Q: What does r2SCAN+rVV10 give for the band of the rock of SiH3 bonded to Ge (2 modes per cell) at the reacting site after the step SiH4(g) → SiH3* + H* (at neighbouring atoms of two dimers in one row (bare Si and bare Ge)) on (2×1) reconstruction of clean Si(001) (simulation cell of 2.4 nm²) (remark: not checked against measurements; the product may have lower forms)?
A: The out-of-plane IR intensity per cell is 0.7 km/mol.

Task: estimate the rev-vdW-DF2 result for the band of the umbrella of CH3 bonded to O (one mode per cell) at the reacting site after the step O-H* + SiMe3(OMe) → O-SiMe2(OMe)* + CH4 on a-SiO<sub>2</sub> terminated by OH at an areal density of 4.1 nm⁻² (simulation cell of 1.5 nm²) (remark: not checked against measurements; one small patch, and a learned potential made the glass; the product may have lower forms).
Answer: out-of-plane IR intensity per cell 0.0 km/mol

Task: estimate the rev-vdW-DF2 result for the band of the scissor of CH2 bonded to C and N (mixed with the antisymmetric deformation of CH3 bonded to N; one mode per cell) at the reacting site after the step Ge-H* + Hf(NEtMe)4 → Ge-NEtMe* + HfH(NEtMe)3 on Ge(100)-(2×1), with one H on each dimer atom (1.3 nm² cell) (remark: not checked against measurements; the product may have lower forms).
Answer: out-of-plane IR intensity per cell 0.0 km/mol

Q: What does rev-vdW-DF2 give for the band of the bend of NH bonded to two Si (the higher in wavenumber of 2 such; 2 modes per cell) at the reacting site before the step N-H* + MoCl5 → N-MoCl4* + HCl on β-Si<sub>3</sub>N<sub>4</sub>(0001) with NH<sub>2</sub> and NH coverages of 6.0 and 6.0 nm⁻² (simulation cell of 1.5 nm²) (remark: not checked against measurements)?
A: The out-of-plane IR intensity per cell is 25 km/mol.

Q: What does DFT-PBEsol give for the band of the bend of OH bonded to Ga (the higher in wavenumber of 2 such; one mode per cell) at the reacting site after the step O-H* + O-AlMe2* → (O)2AlMe* + CH4 (earlier: AlMe3 monomer binds at O-H and loses Me as CH4) on a-InGaZnO<sub>4</sub> terminated by OH at an areal density of 6.9 nm⁻² (simulation cell of 1.2 nm²) (remark: not checked against measurements; one small patch, and a learned potential made the glass; another conformer than in r2SCAN+rVV10; the product may have lower forms; rough, from few k-points)?
A: The in-plane IR intensity per cell (x + y) is 110 km/mol.

Task: estimate the rev-vdW-DF2 result for the band of the rock of NH2 bonded to two Hf (one mode per cell) at the reacting site after the step N-H* + MoO2Cl2 → N-MoO2Cl* + HCl on aminated monoclinic HfO2(001), with 3.8 bridging NH2 and 3.8 bridging OH per nm² (1.1 nm² cell) (remark: not checked against measurements; the product may have lower forms).
Answer: out-of-plane IR intensity per cell 2.8 km/mol

Q: What does r2SCAN+rVV10 give for the band of the C-H stretch of CH3 bonded to three Mo (one mode per cell) at the reacting site before the step Me* → CH2* + H* (earlier: Me is adsorbed alone) on clean (110) surface of molybdenum (simulation cell of 1.1 nm²) (remark: not checked against measurements)?
A: The out-of-plane IR intensity per cell is 0.1 km/mol.